DFT results

[HSE06] AlAs12Ga3In8 in I-4: net magnetic moment μ = 0.00 μB per atom
[HSEsol] Ba31CaN32SiTi7 in P1: net magnetic moment μ = 0.00 μB per atom